Simulation summary

| Crystal | Space group | Functional | Result |
|---|---|---|---|
| Pd3TeSe3 | Cm | r2SCAN meta-GGA | mass per unit volume 7.796 g/cm^3; average distance from each atom to its closest neighbor 2.580 Å; a-axis length 12.97 Å; lattice parameter b 3.952 Å; lattice constant c 6.524 Å; β angle of the conventional unit cell 119.4 ° |
| SrIr2In2 | I4/mmm, No. 139 | DFT-LDA | density of electronic states g(E) within roughly 0.2 eV on either side of the Fermi level 0.454 states/eV per atom |